Calculated properties

Task: estimate the r²SCAN result for a (021)-oriented surface of Be5SiC2N2 (space group Pmmn).
Answer: surface energy 1.25 J/m2

Task: estimate the r2SCAN+rVV10 result for LaPtPO (space group C2/c).
Answer: volume 17.4 Å³/atom

Q: What does HSE give for CrV2O5 (space group Cc)?
A: The formation energy is -2.59 eV/atom.

Q: What does r2SCAN+rVV10 give for Au2WTe4 (space group I-42m)?
A: The volume is 30.1 Å³/atom.

Q: What does PBEsol+DMFT at 600 K with a fixed double counting give for Nb3Mn (space group Pm-3n) (double counting: fixed, bands: pbesol, kelvin: 600)?
A: The magnetic ions' share of the states at the poorer edge of the gap by DMFT, taken as 0 if there is no gap or a wide band sets it is 0.00 %.

Q: What does r²SCAN give for HfZr2N4 (space group Pnma)?
A: The volume is 12.7 Å³/atom.

Q: What does r²SCAN give for Cr2Ga3Si (space group Cmmm)?
A: The calculated band gap is 0.00 eV.

Task: estimate the GGA-PBEsol result for SrC2 (space group P-6m2).
Answer: calculated least direct gap 0.76 eV